First-principles data

formula & case & theory & remark & result \\
\hline
CsCl-type NiAl(110) / N-terminated rock-salt TaN(111) (7 atomic planes) / CsCl-type NiAl(110) junction & listed from the bottom up, matched at 8:11:8 surface cells, strained by up to 2.4%, each crystal's close-packed rows turned from the last one's by 8° then 8° & PBEsol & the same calculation in r2SCAN missed its lab check; an idealized interface; a layer is distorted or partly rebuilt; counted to the lower form of the bare face & interfacial work of adhesion between the TaN and the underlying NiAl 1.61 J/m2 \\
C40 TaSi2(0001) / N-terminated rock-salt TiN(111), 7 atomic planes thick / C40 TaSi2(0001) & listed from the bottom up, matched at 3:7:3 surface cells, strained by up to 3%, each crystal's close-packed rows turned from the last one's by 17° then 17° & RPBE & the same calculation in r2SCAN missed its lab check; an idealized interface & interfacial work of adhesion between the TiN and the underlying TaSi2 2.14 J/m2 \\
V(110)–W(110) contact (bcc/bcc) & listed from the bottom up, matched at 9:8 surface cells, strained by up to 0.1%, each crystal's close-packed rows turned from the last one's by 19° & RPBE & the same calculation in r2SCAN missed its lab check; an idealized interface; a lower electronic state may exist & interfacial work of adhesion, W overlayer on V 4.89 J/m2 \\